First-principles data

At the PBEsol level, La3P2Te (Immm) (remark: without LO-TO splitting) shows a highest zone-center phonon frequency of 250 cm⁻¹. According to HSE06, ScAu4Al (F-43m) (remark: without LO-TO splitting) has a highest zone-center phonon frequency of 245 cm⁻¹. According to PET-OMat-S+D3(BJ) (machine-learned potential), Li2CdGeSe2Te2 (Fmm2) (under biaxial strain of +2% in the (010) plane) (remark: without LO-TO splitting) has a highest zone-center phonon frequency of 387 cm⁻¹. According to MACE-MPA-0 (machine-learned potential), Ni8N (Fm-3m) (remark: without LO-TO splitting) has a highest zone-center phonon frequency of 574 cm⁻¹. At the PBEsol level, Cd3ZnO4 (P-43m) (-1% biaxial strain in the (110) plane) (remark: without LO-TO splitting) shows a highest zone-center phonon frequency of 498 cm⁻¹. According to r²SCAN+D3(BJ), Te2Se (R3m) (under 0.5 GPa) (remark: without LO-TO splitting) has a highest zone-center phonon frequency of 206 cm⁻¹. According to PBEsol, La3CuSnSe7 (P63) (-1.5% strain applied along the [11-20] axis) (remark: without LO-TO splitting) has a highest zone-center phonon frequency of 255 cm⁻¹. At the PBEsol level, MgTiIrTl (F-43m) (remark: without LO-TO splitting) shows a highest zone-center phonon frequency of 296 cm⁻¹.